Calculated properties

At the DFT-HSE06 level, the Sr_{Hf}-Cu_{i} complex in monoclinic HfO2 (space group P21/c, #14) (charge 0, spin 1/2, about C1 symmetry, nucleus: O with 1 Cu at 1.92 Å and 3 Hf at 2.13 to 2.20 Å, 1.92 Å from the atom with the most spin) shows a smallest-magnitude principal value of the ¹⁷O hyperfine tensor of -17.1 MHz, a principal component of A(¹⁷O) with the second-largest magnitude of -17.2 MHz, a principal component of A(¹⁷O) with the largest absolute value of -68.1 MHz and a core-polarisation term of the isotropic ¹⁷O HFCC of 13.6 MHz. At the DFT-HSE06 level, Ru on Ti's site in tetragonal SrTiO3 (space group I4/mcm) (charge +2, spin 1, about C1 symmetry, nucleus: O with 1 Ru at 1.88 Å, 1 Ti at 2.12 Å and 2 Sr at 2.70 to 2.73 Å, 1.88 Å from the atom with the most spin) (remark: some of the distortion may be the host's own) shows a smallest-magnitude principal value of the ¹⁷O hyperfine tensor of 4.68 MHz, a principal component of A(¹⁷O) with the second-largest magnitude of 6.82 MHz, a principal component of A(¹⁷O) with the largest absolute value of -22.1 MHz and a core-polarisation term of the isotropic ¹⁷O HFCC of 5.93 MHz. At the DFT-HSE06 level, the Y_{Al}-V_{O} complex in sapphire (Al2O3) (charge -1, spin 1/2, about C1 symmetry, nucleus: O with 4 Al at 1.83 to 1.98 Å, 3.15 Å from the atom with the most spin) shows a smallest-magnitude principal value of the ¹⁷O hyperfine tensor of -37.3 MHz, a principal component of A(¹⁷O) with the second-largest magnitude of -37.4 MHz, a principal component of A(¹⁷O) with the largest absolute value of -48.7 MHz and a core-polarisation term of the isotropic ¹⁷O HFCC of 2.30 MHz. At the DFT-HSE06 level, the Mg_{Si}-Sn_{Si} complex in alpha-quartz SiO2 (charge -1, spin 1/2, about C1 symmetry, nucleus: O with 2 Si at 1.61 to 1.63 Å, 4.64 Å from the atom with the most spin) (remark: HSE06, which gave the structure, may spread the hole too far) shows a smallest-magnitude principal value of the ¹⁷O hyperfine tensor of 2.18 MHz, a principal component of A(¹⁷O) with the second-largest magnitude of 2.27 MHz, a principal component of A(¹⁷O) with the largest absolute value of -8.73 MHz and a core-polarisation term of the isotropic ¹⁷O HFCC of 2.91 MHz. At the DFT-HSE06 level, the Mg_{Hf}-W_{Hf} complex in HfZrO4 (space group Pc, #7) (polar orthorhombic phase, Hf and Zr in alternate (001) planes, charge +1, spin 1/2, about C1 symmetry, nucleus: O with 2 Hf at 2.02 to 2.20 Å and 1 Zr at 2.16 Å, 2.64 Å from the atom with the most spin) shows a smallest-magnitude principal value of the ¹⁷O hyperfine tensor of -0.58 MHz, a principal component of A(¹⁷O) with the second-largest magnitude of -0.74 MHz, a principal component of A(¹⁷O) with the largest absolute value of -29.3 MHz and a core-polarisation term of the isotropic ¹⁷O HFCC of 7.91 MHz. At the DFT-HSE06 level, Pd_{Ti} in rutile TiO2 (charge -2, spin 1, about D2h symmetry, nucleus: O with 2 Ti at 1.86 Å and 1 Pd at 2.16 Å, 2.16 Å from the atom with the most spin, mean of 4 alike) shows a smallest-magnitude principal value of the ¹⁷O hyperfine tensor of -23.1 MHz, a principal component of A(¹⁷O) with the second-largest magnitude of -23.5 MHz, a principal component of A(¹⁷O) with the largest absolute value of -43.8 MHz and a core-polarisation term of the isotropic ¹⁷O HFCC of 5.32 MHz. According to DFT-HSE06, Fe_{Zr} in monoclinic ZrO2 (space group P21/c, #14) (charge -2, spin 2, about C1 symmetry, nucleus: O with 2 Zr at 1.99 to 2.07 Å and 1 Fe at 2.11 Å, 2.11 Å from the atom with the most spin) has a smallest-magnitude principal value of the ¹⁷O hyperfine tensor of -7.63 MHz, a principal component of A(¹⁷O) with the second-largest magnitude of -8.75 MHz, a principal component of A(¹⁷O) with the largest absolute value of -12.5 MHz and a core-polarisation term of the isotropic ¹⁷O HFCC of 0.80 MHz. At the DFT-HSE06 level, Te on O's site in wurtzite ZnO (space group P63mc) (charge +1, spin 1/2, about C1 symmetry, nucleus: O with 4 Zn at 1.94 to 1.99 Å, 3.25 Å from the atom with the most spin) shows a smallest-magnitude principal value of the ¹⁷O hyperfine tensor of -4.59 MHz, a principal component of A(¹⁷O) with the second-largest magnitude of -4.65 MHz, a principal component of A(¹⁷O) with the largest absolute value of -25.0 MHz and a core-polarisation term of the isotropic ¹⁷O HFCC of 5.64 MHz. At the DFT-HSE06 level, the B_{Mg}-B_{Mg} complex in MgO (space group Fm-3m, #225) (charge +1, spin 1/2, about C2 symmetry, nucleus: O with 1 B at 1.43 Å and 4 Mg at 2.01 to 2.41 Å, 1.43 Å from the atom with the most spin, mean of 2 alike) (remark: this charge is never the stable one) shows a smallest-magnitude principal value of the ¹⁷O hyperfine tensor of -11.0 MHz, a principal component of A(¹⁷O) with the second-largest magnitude of -11.3 MHz, a principal component of A(¹⁷O) with the largest absolute value of -46.4 MHz and a core-polarisation term of the isotropic ¹⁷O HFCC of 8.83 MHz. At the DFT-HSE06 level, Ca on Ga's site next to interstitial Li in β-Ga2O3 (space group C2/m) (charge +1, spin 1/2, on the Ga site with 6 O at a mean 2.00 Å, about C1 symmetry, nucleus: O with 3 Ga at 1.84 to 1.97 Å, 2.78 Å from the atom with the most spin) shows a smallest-magnitude principal value of the ¹⁷O hyperfine tensor of -2.35 MHz, a principal component of A(¹⁷O) with the second-largest magnitude of -2.62 MHz, a principal component of A(¹⁷O) with the largest absolute value of -37.6 MHz and a core-polarisation term of the isotropic ¹⁷O HFCC of 9.71 MHz. According to DFT-HSE06, the H_{i}-H_{i} complex in C-type Y2O3 (charge -1, spin 1/2, about C3 symmetry, nucleus: O with 4 Y at 2.26 to 2.35 Å and 1 H at 2.40 Å, 2.4 Å from the atom with the most spin, mean of 3 alike) (remark: this charge is never the stable one) has a smallest-magnitude principal value of the ¹⁷O hyperfine tensor of -7.94 MHz, a principal component of A(¹⁷O) with the second-largest magnitude of -8.08 MHz, a principal component of A(¹⁷O) with the largest absolute value of -47.4 MHz and a core-polarisation term of the isotropic ¹⁷O HFCC of 11.1 MHz.